* 2H-WTe2 [P63/mmc]: LDA bulk modulus B<sub>0</sub> 51 GPa